First-principles data

r2SCAN+rVV10 run on amorphous SiO2 surface bearing 4.1 OH groups per nm², reaction O-H* + CoCp2 → O-Co(C5H5)* + CpH (CoCp2 = bis(cyclopentadienyl)cobalt) at a full inhibitor layer of bis(dimethylamino)dimethylsilane (bound by SiMe2(NMe2)2 + H* → SiC4H12N* + C2H7N; 2.1 per nm²), 1.45 nm² cell (remark: one patch of a glass that a learned potential made; the slab has a lower form) finished: H–C distance between the reacting atoms in the transition state = 1.37 Å, Co–O distance between the reacting atoms in the transition state = 2.09 Å, O–H distance between the reacting atoms in the transition state = 1.22 Å, reacting Co-C distance at the transition state, shortest of 5 = 2.17 Å, reacting Co-C distance at the transition state, longest of 5 = 3.17 Å